DFT results

WC gives La$_2$CoNi intermetallic (#187) (m/n superlattice, m = 4, n = 4) a calculated electronic band gap of 0.00 eV.